Computed values

tetragonal AgTi₂ (I4/mmm), bismuth replacing silver, substitution level 1/9
functional: DFT-r2SCAN
substitution energy: 0.10 eV

monoclinic AlAu₃In(010) slab (P2₁/m), slab thickness = 6.4 Å
functional: DFT (LDA)
DOS within ~0.2 eV of EF: 0.391 states/eV per atom

Rh4Pd (Immm), (001) surface, 6.7 Å film
functional: DFT-HSE06
remark: doubtful: it includes the strain energy of another functional's geometry
surface energy σ: 2.52 J m-2

monoclinic GaInS₃ (Cc)
functional: DFT-r2SCAN
remark: doubtful
hole effective mass (harmonic mean over directions): 0.881 m₀

orthorhombic MoNb₂ReSe₈ (Pmm2)
functional: r2SCAN+SOC
DOS within ~0.4 eV of EF: 0.467 states/eV per atom

tetragonal MgO₄S(110) slab (I4₁/amd), slab thickness = 4.7 Å
functional: DFT-HSE06
calculated band gap: 6.86 eV

tetragonal AgO₃Ta(100) slab, slab thickness = 5.5 Å
functional: mTASK
electron affinity (EA): 1.55 eV

rhombohedral As₂Au₃K₃ (R3̄m), neutral gold on the arsenic site, 32-atom simulation cell
functional: DFT-HSE06
calculated largest gap near EF: 1.038 eV
calculated electronic gap between occupied and empty levels: 1.038 eV

tetragonal Ga₂TiZr₂(101) slab (P4/mbm), slab thickness = 5.0 Å
functional: DFT-PBEsol
surface energy σ: 2.02 J m-2

tetragonal MgS₄SnTl₂ (I4̄2m), antimony replacing tin, substitution level 1/4
functional: DD-PBE0
calculated electronic gap between occupied and empty levels: 0.727 eV
total magnetization of the cell: 1 μ_B
largest single-site spin moment (m_max): 0.155 μ_B

hexagonal C₂Nb₄SnZn(112̄0) slab (P6̄m2), slab thickness = 6.3 Å
functional: PBEsol+DMFT
max. long-lived d moment (PM state): 0.157 μ_B
largest unscreened (instantaneous) d-shell local moment: 1.710 μ_B
effective mass enhancement: 1.091

BaHfP2 (R-3m), (11-20) surface, 5.8 Å film
functional: PET-OMat-S (machine-learned potential)
surface energy σ: 0.86 J m-2

monoclinic Bi₂NaO₆Ru(001) slab (P2₁/c), slab thickness = 16.0 Å
functional: DFT-HSE06
remark: not the ground state
VBM depth below vacuum: 5.18 eV

cubic NbTiZn₄ (F4̄3m), neutral titanium on the niobium site, 24-atom simulation cell
functional: DFT-PBEsol
DOS within ~0.4 eV of EF: 0.993 states/eV per atom

chalcopyrite BeGeN₂(110) slab, slab thickness = 4.4 Å
functional: PET-OMAD-S (machine-learned potential)
surface energy σ: 2.29 J m-2

rhombohedral P₂S₄Zr₅ (R3̄m)
functional: r2SCAN+D3(BJ)
cell length a: 3.614 angstrom
cell parameter along the c axis: 56.02 angstrom

IrLa₂, film, in (101̄0) orientation,, roughly 11 Å in thickness, outermost La sites occupied by Lu
functional: PBEsol+SOC
work function: 3.16 eV

orthorhombic Ba₃Se₃SrTe (Pmmm)
functional: DFT-PBEsol
GH: 22.29 GPa
VRH-averaged elastic modulus E: 56.12 GPa
E_mix (ref. Ba₄Se₃Te and Sr₄Se₃Te, both Pmmm): 12.85 meV per atom
Poisson's ratio (Voigt–Reuss–Hill average): 0.259
vL (polycrystal): 3.688 km/s
shear sound speed (polycrystalline): 2.103 km/s

orthorhombic O₈W₂Zr (Pmn2₁), lanthanum replacing zirconium, substitution level 1/4
functional: DFT-r2SCAN
substitution energy: 2.96 eV

rhombohedral AgAu₂Zn(112̄0) slab (R3̄m), slab thickness = 7.2 Å
functional: DFT (LDA)
calculated band gap: 0.00 eV

tetragonal AlGe₂Pd₇(100) slab (I4/mmm), slab thickness = 8.0 Å
functional: PET-MAD-S 1.6 (machine-learned potential)
surface energy σ: 1.43 J m-2

rhombohedral AsLa₂Sb (R3̄m), phosphorus replacing arsenic, substitution level 1/7
functional: DFT-r2SCAN
cell length a: 4.491 angstrom
cell parameter along the c axis: 22.16 angstrom
⟨dNN⟩ (dopant site, 6-fold coordination): 3.089 angstrom
volume change per atom: -0.446 %

monoclinic Au₅Ca₄Si₃ (Cm), neutral silicon-site vacancy (site 1 of 3), 36-atom simulation cell
functional: DFT-PBEsol
DOS within ~0.4 eV of EF: 0.364 states/eV per atom

trigonal F₆InNaTi (P312), oxygen replacing fluorine, substitution level 1/18
functional: DFT-r2SCAN
substitution energy: 2.18 eV